With HSE06-D3(BJ)//r2SCAN+rVV10, we obtain for the reaction OH* + AcOH → OAc* + H2O (surface group's replacement) on α-cristobalite SiO2(101) surface with 4.9 single silanol groups/nm² (1.63 nm² cell) (remark: not checked against measurements) an activation energy E_a measured from the adsorbed state of 1.27 eV, a ΔE‡ relative to separated reactants of 0.32 eV and an E(TS) − E(adsorbed products) of 0.80 eV.